Computed values

Q: What does PBEsol ΔSCF on r²SCAN+rVV10 geometries give for a Hf atom (in C6H18HfN3; bonded to 3 N, and to 2 O of the surface) of reacted Hf(NMe2)4 (split into C6H18HfN3 (on Hf and O) and C2H7N (with H from the slab, with no bond to the surface)) on hydroxylated monoclinic HfO₂ (1̄11) facet with 2.3 terminal OH and 2.3 μ-OH groups per nm² (adsorbed at an areal density of 0.76/nm²) (remark: not checked against measurements; other products may be lower; less sure for a transition metal in a compound)?
A: The Hf 4f7/2 core-level binding energy shift relative to hafnium bonded to 4 nitrogen atoms in gas-phase tetrakis(dimethylamido)hafnium is 0.36 eV.

Q: What does r²SCAN ΔSCF on r²SCAN+rVV10 geometries give for a Hf atom (in Br3Hf; bonded to 3 Br, and to 2 O of the surface) of the adsorbed product of the step O-H* + HfBr4 → O-HfBr3* + HBr on α-cristobalite SiO₂ (101) with silanol number αOH = 4.9 nm⁻² (single silanols) (adsorbed at an areal density of 0.61/nm²) (remark: not checked against measurements; the product may have lower forms; less sure for a transition metal in a compound)?
A: The EB(Hf 4f7/2) − EB(Hf 4f7/2 of Hf bonded to 4 Br in gas-phase HfBr₄) is -0.78 eV, the initial-state component of the Hf 4f7/2 binding energy shift with respect to Hf coordinated by 4 Br atoms in gaseous HfBr₄ is -0.34 eV and the core-hole screening part of the Hf 4f7/2 CLS relative to Hf coordinated to 4 Br in an isolated HfBr₄ molecule is -0.44 eV.